Simulation summary

S substituting for Al at the Σ5 (310)[001] symmetric tilt grain boundary in L12 Al₃Sc, number of solute atoms per unit GB area = 0.95 nm⁻² / GGA-PBEsol (remark: not checked against measurements) / segregation energy from the same sort of site in bulk Al3Sc (negative if bound) (most stable site): -1.78 eV